Calculated properties

We ran DFT-HSE06 on the (010) surface plane of IrTe5 (C2/m) (4.1 Å film) and found that its WF is 4.46 eV.

We ran TM on substitutional P on the Te site (P_{Te}) in a sheet of InGeTe3 (4.17% P) and found that its WF is 5.38 eV.

When the (001) surface plane of Ba3Cu2Si4 (C2/m) (8.7 Å film) is calculated with HISS+SOC, the WF is 3.04 eV.

When the (110) surface plane of La2BiTe (I41/amd) (9.2 Å film) is calculated with DFT (LDA), the WF is 3.41 eV.